Calculated properties

Formula & Space group & System & Theory & Remark & Result \\
\hline
(110)-oriented orthorhombic Tl₂Fe₃S₄ surface & Ibam & outermost layer Tl, subsurface 2 S & DFT-r2SCAN & - & moment within spheres of topmost atoms (Fe) 2.90 μB \\
MnF5 & Pnma & (021) surface, ending in half a plane of F over F, 2 F, Mn, 2 F, half a plane of F and F & r²SCAN+rVV10 & The electron affinity lies outside the usual range, so it may be wrong & moment within spheres of topmost atoms (Mn) 1.65 μB \\
(101̄2)-oriented trigonal BiRuSbO₆ surface & P3̄1c & outermost layer 2 O, subsurface 2 O and RuSb & DFT-r2SCAN & - & moment within spheres of topmost atoms (Ru) 0.40 μB \\
(110)-oriented spinel zinc ferrite surface & - & outermost layer half a layer of O, subsurface half a layer of Fe, half a layer of O and ZnFeO₂ & r²SCAN+U & - & moment within spheres of topmost atoms (Fe) 3.56 μB \\
(100)-oriented monoclinic K₂Co(HPO₃)₂·2H₂O surface & C2/m & outermost layer H, subsurface K & r²SCAN+U & - & moment within spheres of topmost atoms (Co) 2.62 μB \\
GdNbO4 & I41/a & (112) surface, ending in O over 2 O & DFT-r2SCAN & - & moment within spheres of topmost atoms (Gd) 6.83 μB \\
(101)-oriented tetragonal UNi₂Ge₂ surface & I4/mmm & outermost layer half a layer of U, subsurface Ni & DFT-r2SCAN & - & moment within spheres of topmost atoms (U) 2.44 μB \\
(201)-oriented monoclinic KEuPdO₃ surface & C2/m & outermost layer O, subsurface Eu & DFT-r2SCAN & - & moment within spheres of topmost atoms (Eu) 6.14 μB \\